First-principles data

Within revPBE+D3(BJ), a (10-10) slab of rhombohedral LiAgF2 (space group R-3m) (thickness t = 4.3 Å) is found to have an ionization potential of 4.57 eV.

Within MACE-MPA-0 (machine-learned potential), tetragonal Ni3Zn2Al (space group P4/mmm) is found to have a wavenumber of the lowest-lying optical phonon at the Brillouin zone centre (negative if imaginary) of 114.4 1/cm.

As_Se (next to 3 Bi and 3 Sb) in a sheet of GeBiSbSe4 (1 out of 16) was studied in PBEsol (remark: doubtful), where its WF equals 5.48 eV.

A (001) slab of cubic PdSi (space group P213) (thickness t = 9.8 Å) was studied in PBEsol (remark: doubtful: it includes the strain energy of another functional's geometry), where its surface energy σ equals 0.86 J/m2.